Computed values

Calculations on gaseous AcOH (name: acetic acid) with ωB97X-D3(BJ) yield a Hirshfeld fragment charge q(CH3) of 0.09 e, a q_Hirshfeld of the C atom not bonded to H of 0.19 e, a Hirshfeld fragment charge q(OH) of 0.01 e and a q_Hirshfeld of the O atom not bonded to H of -0.29 e.
With ωB97X-D3(BJ), we obtain for gaseous HCOOMe (name: methyl formate) a Hirshfeld fragment charge q(CH3) of 0.16 e, a lowest Hirshfeld partial charge on any O atom of -0.27 e, a maximum Hirshfeld partial charge among the O atoms of -0.14 e and a Hirshfeld fragment charge q(CH) of 0.26 e.
Calculations on gaseous MeCpH⁺ (doublet, cation of: 1-methylcyclopentadiene) with ωB97X-D3(BJ) yield a Hirshfeld fragment charge q(CH3) of 0.20 e, a q_Hirshfeld of the C atom not bonded to H of 0.13 e, a lowest sum of Hirshfeld atomic charges over one CH group of 0.14 e, a maximum Hirshfeld partial charge among the CH groups of 0.21 e, a Hirshfeld fragment charge q(CH2) of 0.18 e and an unpaired spin population on the CH3 group from Hirshfeld analysis of 0.08.
With ωB97X-D3(BJ), we obtain for gaseous CF3OCH3⁺ (doublet, cation of: methyl trifluoromethyl ether) a Hirshfeld fragment charge q(CH3) of 0.52 e, a Hirshfeld partial charge on oxygen of 0.09 e, a q_Hirshfeld of the C atom not bonded to H of 0.36 e, a lowest Hirshfeld partial charge on any F atom of 0.01 e, a maximum Hirshfeld partial charge among the F atoms of 0.02 e and an unpaired spin population on the CH3 group from Hirshfeld analysis of 0.34.